Within HSE06, Ba2ZnSe2F2 (P-4m2) is found to have a calculated bandgap of 2.8 eV.